{"compound": "triclinic FrVS3", "space_group": "P-1", "method": "r2SCAN+rVV10", "Fr-site V_zz [×10²¹ V/m²]": 10.6, "EFG asymmetry (Fr)": 0.56, "V-site V_zz [×10²¹ V/m²]": -4.68, "EFG asymmetry (V)": 0.55, "size of the V NMR quadrupolar coupling C_Q [MHz]": 5.89, "V NQR frequency ν_NQR (highest line) [MHz]": 1.22}
{"compound": "Cu2PdAlSe4", "space_group": "I-42m", "method": "r²SCAN", "bulk resistivity times mean free path along the axis where the product is largest [×10⁻¹⁶ Ω m²]": 24.7}
{"compound": "Rb5NbS4Cl2", "space_group": "Amm2", "method": "r2SCAN+rVV10", "Nb-site V_zz [×10²¹ V/m²]": 1.33, "EFG asymmetry (Nb)": 0.98, "size of the Nb NMR quadrupolar coupling C_Q [MHz]": 10.3, "Nb NQR frequency ν_NQR (highest line) [MHz]": 1.57, "Cl-site V_zz [×10²¹ V/m²]": -1.77, "EFG asymmetry (Cl)": 0.03}
{"compound": "tetragonal ZrTi2Al4", "space_group": "I4/mmm", "method": "r²SCAN", "bare plasma frequency ω_pl [eV]": 3.13, "root-mean-square Fermi velocity [×10⁵ m/s]": 3.54, "interconnect figure of merit ρλ [×10⁻¹⁶ Ω m²]": 18.8, "lowest Drude plasma frequency [eV]": 3.07, "max. plasma freq. [eV]": 3.24, "ρλ product along the best axis [×10⁻¹⁶ Ω m²]": 18.1}
{"compound": "Tl3Mn2Br8", "space_group": "C2/m", "method": "r2SCAN+U+rVV10", "Mn atomic magnetic moment μ(Mn) [μB]": 4.26}
{"compound": "monoclinic Y2IrGa", "space_group": "P2_1/m", "method": "r²SCAN", "Im ε_inter at ħω = 0.5 eV": 71, "Im ε_inter at ħω = 0.75 eV": 46, "Im ε_inter at ħω = 1 eV": 39, "Im ε_inter at ħω = 1.25 eV": 26, "Im ε_inter at ħω = 1.5 eV": 17, "Im ε_inter at ħω = 2 eV": 15}
{"compound": "orthorhombic TaRh2", "space_group": "Cmmm", "method": "r²SCAN", "elastic tensor component C44 [GPa]": 62.3, "elastic tensor component C55 [GPa]": 161, "elastic tensor component C66 [GPa]": 173}
{"compound": "MnGe", "space_group": "P63/mmc", "method": "r²SCAN", "size of the Ge NMR quadrupolar coupling C_Q [MHz]": 8.41, "Ge NQR frequency ν_NQR (highest line) [MHz]": 1.40}